First-principles data

crystal  space group  case  method  distance between the C-C neighbours that the load stretches most (at 0% shear strain) [Å]  distance between the C-C neighbours that the load stretches most (at 1.4% shear strain) [Å]  distance between the C-C neighbours that the load stretches most (at 3.5% shear strain) [Å]  distance between the C-C neighbours that the load stretches most (at 7% shear strain) [Å]  distance between the C-C neighbours that the load stretches most (at 10.5% shear strain) [Å]  distance between the C-C neighbours that the load stretches most (at 14% shear strain) [Å]
cubic C  Fd-3m  fully relaxed (110)[1-10] shear deformation  DFT-r2SCAN  1.541  1.541  1.542  1.544  1.549  1.555